DFT results

Cd₅SeTe₄ (#160)
functional: SevenNet-0 (machine-learned potential)
bulk modulus: 35 GPa

La₂Co₃ (#64), (110)-oriented surface, 8.5 Å film
functional: PBEsol
density of states within about 0.2 eV of the Fermi level: 1.014 states/eV per atom
spin polarisation near the Fermi level: -38.99 %
largest spin moment on one atom: 1.113 μB

NaLiTa₂O₆ (#146)
functional: MACE-MPA-0 (machine-learned potential)
volume: 11.7 Å³ per atom

GeSiN₂O (#8), (010)-oriented surface, 6.0 Å film
functional: HSE06
electron affinity: 4.31 eV

Sc2GaAlN4 (P4/mmm)
functional: MACE-MPA-0 (machine-learned potential)
formation energy: -1.18 eV per atom

BiSb₃Te₆ (#6)
functional: PET-MAD-S 1.6+D3(BJ) (machine-learned potential)
volume: 33.4 Å³ per atom

Rb2SnBr3Cl3 (Fmm2)
functional: PBEsol
electron effective mass: 0.46 electron masses

SnGeSTe (Cm), (010) surface, 8.4 Å film
functional: HSE06@PBE
electron affinity: 3.71 eV